Simulation summary

DFT-r2SCAN predicts that the (110) surface of RuRhAlSi (space group F-43m) (8.3 Å film) has a work function of 4.92 eV.

DFT-HSE06 gives the Y2PdAs2 (10-10) surface (space group P6_3mc) (d_slab = 11.0 Å) a work function of 3.70 eV.

DFT-PBEsol predicts that the ordered Ga0.2Al0.8As0.2Sb0.8 (11-20) surface (space group R3m) (d_slab = 6.4 Å) (remark: doubtful) has a work function of 4.95 eV.

EV93 predicts that the (110) surface of Al2GeS (space group I-42d) (5.9 Å film) has a work function of 4.58 eV.